r²SCAN gives monoclinic HgNi4Sb (C2/m, No. 12) a volume per atom of 13.6 Å3/atom.
PBEsol gives tetragonal InRb2Br5 (P4/mmm, No. 123) a single-crystal elastic constant C11 of 23.36 GPa, a single-crystal elastic constant C12 of 2.09 GPa, a single-crystal elastic constant C13 of 4.15 GPa, a single-crystal elastic constant C33 of 42.56 GPa, a single-crystal elastic constant C44 of -0.61 GPa and a highest phonon frequency at q = 0 for the cell used in the calculation of 195.6 cm^-1.